DFT results

* the gas-phase ligand exchange MoBr4 + Al(CH3)3 → Mo(CH3)Br3 + Al(CH3)2Br: ωB97M-V//ωB97X-D3(BJ) (ωB97X-V for some structures) Eckart tunnelling correction κ for the highest-energy TS at 100 °C 1, Eckart tunnelling correction κ for the highest-energy TS at 200 °C 1, Eckart tunnelling correction κ for the highest-energy TS at 300 °C 1, Eckart tunnelling correction κ for the highest-energy TS at 400 °C 1